Computed values

Formula; Space group; System; Method; Remark; Result; experiment
CoNi2Al3; P4/mmm; -; WC; -; DOS near EF (about ±0.2 eV) 0.484 states/eV per atom; -
As2Mg6Mn; No. 189; uniaxially strained by +1.5% along [0001]; TM; -; "DOS near EF (about ±0.2 eV) 0.524 states/eV per atom; near-EF spin polarization -56.10 %; largest atomic spin magnetic moment 3.627 μB; ΔE vs. the undeformed cell 0.791 meV atom⁻¹; uniaxial tensile stress (negative in compression) 0.690 GPa"; -
Al3Ta2Zn3; No. 47; at the lattice parameters of Hf2Zn3Al3; AM05; -; DOS near EF (about ±0.2 eV) 0.366 states/eV per atom; -
Pd3Se5Te; No. 146; at the lattice parameters of Pt3TeSe5; rev-vdW-DF2; -; DOS near EF (about ±0.2 eV) 0.439 states/eV per atom; -
bunsenite (nickel oxide); -; -; revTPSS; not the ground state; "DOS near EF (about ±0.2 eV) 0.211 states/eV per atom; Fermi velocity averaged over the Fermi surface 2.293 10⁵ m/s; near-EF spin polarization 38.84 %; largest atomic spin magnetic moment 1.632 μB"; ordered moment 1.8 μB (for Ni, antiferromagnetic)
Co4NiPt4Cu; Cm; at 1.5 GPa; GGA-PBEsol; -; "DOS near EF (about ±0.2 eV) 1.012 states/eV per atom; near-EF spin polarization -57.84 %; largest atomic spin magnetic moment 1.908 μB"; -
Au4Ni; No. 139; -; WC; -; DOS near EF (about ±0.2 eV) 0.502 states/eV per atom; -
Ag2Li; No. 227; -; GGA-PBEsol; -; "DOS near EF (about ±0.2 eV) 0.315 states/eV per atom; G_Hill 28.19 GPa; Young's modulus (Voigt–Reuss–Hill average) 74.10 GPa; second-order elastic constant C11 90.78 GPa; second-order elastic constant C12 54.24 GPa; second-order elastic constant C44 37.71 GPa"; -
CoCr5; No. 65; at the lattice parameters of V5Co; r²SCAN; doubtful; "DOS near EF (about ±0.2 eV) 0.754 states/eV per atom; near-EF spin polarization 23.89 %; largest atomic spin magnetic moment 2.276 μB"; -
Fe3Pt; No. 223; parallel spin alignment; PBEsol+SOC; -; "DOS near EF (about ±0.2 eV) 0.922 states/eV per atom; largest atomic spin magnetic moment 2.656 μB; maximum absolute m_orb over all atomic sites 0.090 μB"; Fe3Pt (Cu3Au type, Pm-3m): ordered moment 2.7 μB (for Fe, 4.2 K, atomically ordered)
Zr3ReAl3Si2; P-62m; +1% uniaxial strain along [0001]; DFT-LDA; -; DOS near EF (about ±0.2 eV) 0.569 states/eV per atom; -
Ag6CdIn; No. 123; -; r²SCAN+SOC; -; DOS near EF (about ±0.2 eV) 0.284 states/eV per atom; -